PBE predicts that the (111) L12 FePd₃ surface (t_film = 8.8 Å) has a magnetization M of 1.0 μ_B/atom.

LDA gives the (11-20) surface of Sc3AlN4 (R-3m) (4.7 Å film) a CBM depth below vacuum of 3.4 eV.